Calculated properties

a collision-limit estimate on r2SCAN-D4//PBE0-D3(BJ) with Lindemann falloff gives the gas-phase reaction cyclo[CH(SiH3)CHCHCHCH] → Cp + SiH3 (remark: not checked against measurements) a log₁₀ k<sub>ub</sub> (s⁻¹), upper bound at T = 300 °C and p(N<sub>2</sub>) = 100 Pa of -5.8.
a collision-limit estimate on CCSD(T)//PBE0-D3(BJ) with Lindemann falloff gives the gas-phase reaction SiCl3N(C(CH3)(NCH(CH3)2))(CH(CH3)2) → SiCl3N(C(CH3)(NCH(CH3)2))(CHCH3) + CH3 (remark: not checked against measurements) a log₁₀ k<sub>ub</sub> (s⁻¹), upper bound at T = 300 °C and p(N<sub>2</sub>) = 100 Pa of -9.7.
a collision-limit estimate on ωB97M-V//PBE0-D3(BJ) with Lindemann falloff gives the gas-phase reaction NbCp(CO)4 → NbCp(CO)3 + CO (remark: not checked against measurements; unsure, as CCSD(T) disagrees; a ground state's spin is unsure; the products need a change of spin) a log₁₀ k<sub>ub</sub> (s⁻¹), upper bound at T = 300 °C and p(N<sub>2</sub>) = 100 Pa of 5.0.
a collision-limit estimate on CCSD(T)//PBE0-D3(BJ) with Lindemann falloff predicts that the gas-phase reaction IrF4 → IrF3 + F (remark: not checked against measurements; the program warned about an electronic state) has a log₁₀ k<sub>ub</sub> (s⁻¹), upper bound at T = 300 °C and p(N<sub>2</sub>) = 100 Pa of -18.1.
a collision-limit estimate on ωB97M-V//PBE0-D3(BJ) with Lindemann falloff predicts that the gas-phase reaction WO2I2 → WOI2 + O (remark: not checked against measurements; unsure, as CCSD(T) disagrees) has a log₁₀ k<sub>ub</sub> (s⁻¹), upper bound at T = 300 °C and p(N<sub>2</sub>) = 100 Pa of -41.0.
a collision-limit estimate on PBE0-D3(BJ) with Lindemann falloff gives the gas-phase reaction Cu(hfac)(cod) → Cu(hfac) + cod (cod: 1,5-cyclooctadiene, hfac: hexafluoroacetylacetonate) (remark: not checked against measurements) a log₁₀ k<sub>ub</sub> (s⁻¹), upper bound at T = 300 °C and p(N<sub>2</sub>) = 100 Pa of 2.9.
a collision-limit estimate on ωB97M-V//PBE0-D3(BJ) with Lindemann falloff predicts that the gas-phase reaction CH3C(CH2)OH → CH3C(CH2)O + H (remark: not checked against measurements) has a log₁₀ k<sub>ub</sub> (s⁻¹), upper bound at T = 300 °C and p(N<sub>2</sub>) = 100 Pa of -15.0.
a collision-limit estimate on CCSD(T)//PBE0-D3(BJ) with Lindemann falloff predicts that the gas-phase reaction MoOCl → MoO + Cl (remark: not checked against measurements) has a log₁₀ k<sub>ub</sub> (s⁻¹), upper bound at T = 300 °C and p(N<sub>2</sub>) = 100 Pa of -31.9.
a collision-limit estimate on PBE0-D3(BJ) with Lindemann falloff gives the gas-phase reaction Al(CH3)2I → Al(CH3)2 + I (remark: not checked against measurements) a log₁₀ k<sub>ub</sub> (s⁻¹), upper bound at T = 300 °C and p(N<sub>2</sub>) = 100 Pa of -16.0.
a collision-limit estimate on CCSD(T)//PBE0-D3(BJ) with Lindemann falloff gives the gas-phase reaction cyclo[C(CH3)CH2CH2CH2CH2CH] → cyclo[C(CH3)CH2CH2CH2CHCH] + H (remark: not checked against measurements) a log₁₀ k<sub>ub</sub> (s⁻¹), upper bound at T = 300 °C and p(N<sub>2</sub>) = 100 Pa of -14.8.
a collision-limit estimate on CCSD(T)//PBE0-D3(BJ) with Lindemann falloff predicts that the gas-phase reaction Al(N(CH3)2)2Br → Al(N(CH3)2)2 + Br (remark: not checked against measurements) has a log₁₀ k<sub>ub</sub> (s⁻¹), upper bound at T = 300 °C and p(N<sub>2</sub>) = 100 Pa of -23.2.
transition-state theory on CCSD(T)//PBE0-D3(BJ) with Lindemann falloff predicts that the gas-phase reaction SiH3N(C(CH3)(NCH(CH3)2))(CH(CH3)2) → HiPr-amd + SiH2 (HiPr-amd: N,N'-diisopropylacetamidine) (remark: the same calculation in ωB97M-V missed its lab check on main-group rates; the saddle lies below the separated products) has a log₁₀ k<sub>ub</sub> (s⁻¹), upper bound at T = 300 °C and p(N<sub>2</sub>) = 100 Pa of -5.3.
transition-state theory on ωB97M-V with Lindemann falloff gives the gas-phase reaction Co(Me-amd)2 → CoH(Me-amd) + CH3NC(CH3)NCH2 (Me-amd: N,N'-dimethylacetamidinate) (remark: this method missed its lab check on main-group rates; the saddle lies below the separated products; a ground state's spin is unsure; a bond opens before this saddle, over an unknown barrier) a log₁₀ k<sub>ub</sub> (s⁻¹), upper bound at T = 300 °C and p(N<sub>2</sub>) = 100 Pa of -3.9.
a collision-limit estimate on r2SCAN-D4//PBE0-D3(BJ) with Lindemann falloff gives the gas-phase reaction Al(CH3)2Cl → Al(CH3)2 + Cl (remark: not checked against measurements) a log₁₀ k<sub>ub</sub> (s⁻¹), upper bound at T = 300 °C and p(N<sub>2</sub>) = 100 Pa of -29.8.
a collision-limit estimate on ωB97M(2)//PBE0-D3(BJ) with Lindemann falloff gives the gas-phase reaction C6H6 → cyclo[CCHCHCHCHCH] + H (remark: not checked against measurements) a log₁₀ k<sub>ub</sub> (s⁻¹), upper bound at T = 300 °C and p(N<sub>2</sub>) = 100 Pa of -25.6.
transition-state theory on r2SCAN-D4//ωB97M-V with Lindemann falloff gives the gas-phase reaction Ru(CH2CHCH2)2(cod) → RuH(CH2CHCH2)(cod) + CH2CCH2 (cod: 1,5-cyclooctadiene) (remark: the same calculation in ωB97M-V missed its lab check on main-group rates; the saddle lies below the separated products; a bond opens before this saddle, over an unknown barrier) a log₁₀ k<sub>ub</sub> (s⁻¹), upper bound at T = 300 °C and p(N<sub>2</sub>) = 100 Pa of 0.7.
a collision-limit estimate on CCSD(T)//PBE0-D3(BJ) with Lindemann falloff predicts that the gas-phase reaction SiH3OCH(CH3)2 → SiH3OCHCH3 + CH3 (remark: not checked against measurements) has a log₁₀ k<sub>ub</sub> (s⁻¹), upper bound at T = 300 °C and p(N<sub>2</sub>) = 100 Pa of -13.7.
a collision-limit estimate on ωB97M(2)//PBE0-D3(BJ) with Lindemann falloff predicts that the gas-phase reaction HCOOH → COOH + H (remark: not checked against measurements) has a log₁₀ k<sub>ub</sub> (s⁻¹), upper bound at T = 300 °C and p(N<sub>2</sub>) = 100 Pa of -23.6.
a collision-limit estimate on r2SCAN-D4//PBE0-D3(BJ) with Lindemann falloff predicts that the gas-phase reaction Ni(dmap)2 → Ni(CH3NCH2CH(CH3)O)(dmap) + CH3 (dmap: 1-dimethylamino-2-propoxide) (remark: not checked against measurements; a ground state's spin is unsure) has a log₁₀ k<sub>ub</sub> (s⁻¹), upper bound at T = 300 °C and p(N<sub>2</sub>) = 100 Pa of -1.0.
a collision-limit estimate on CCSD(T)//PBE0-D3(BJ) with Lindemann falloff gives the gas-phase reaction HN(CH3)2 → CH3NHCH2 + H (remark: not checked against measurements) a log₁₀ k<sub>ub</sub> (s⁻¹), upper bound at T = 300 °C and p(N<sub>2</sub>) = 100 Pa of -17.9.
a collision-limit estimate on PBE0-D3(BJ) with Lindemann falloff predicts that the gas-phase reaction Si(CH3)3(N(C(CH3)(NCH3))(CH3)) → Si(CH3)3(NC(CH3)(NCH3)) + CH3 (remark: not checked against measurements; a species has a lower, rearranged form) has a log₁₀ k<sub>ub</sub> (s⁻¹), upper bound at T = 300 °C and p(N<sub>2</sub>) = 100 Pa of -10.0.
a collision-limit estimate on PBE0-D3(BJ) with Lindemann falloff gives the gas-phase reaction Pt(CH2CHCH2)2 → Pt(CH2CHCH2) + CH2CHCH2 (remark: not checked against measurements) a log₁₀ k<sub>ub</sub> (s⁻¹), upper bound at T = 300 °C and p(N<sub>2</sub>) = 100 Pa of -14.3.
a collision-limit estimate on PBE0-D3(BJ) with Lindemann falloff gives the gas-phase reaction SiBrCl3 → SiBrCl2 + Cl (remark: not checked against measurements) a log₁₀ k<sub>ub</sub> (s⁻¹), upper bound at T = 300 °C and p(N<sub>2</sub>) = 100 Pa of -23.1.
a collision-limit estimate on ωB97M(2)//PBE0-D3(BJ) with Lindemann falloff gives the gas-phase reaction Al(C2H5)2I → Al(C2H5)(CH2)I + CH3 (remark: not checked against measurements) a log₁₀ k<sub>ub</sub> (s⁻¹), upper bound at T = 300 °C and p(N<sub>2</sub>) = 100 Pa of -12.8.